compound; space group; case; method; result
CaAgCoAs2; I-4m2; (001) plane strained biaxially by -1.5%; optB88-vdW; "mean density of states in a window of roughly ±0.4 eV centred on EF 0.738 states/eV per atom; maximum site-projected spin moment 1.244 Bohr magnetons"
In4AlGaN3P3; P3m1; -; PBEsol+D3(BJ); mean density of states in a window of roughly ±0.4 eV centred on EF 0.083 states/eV per atom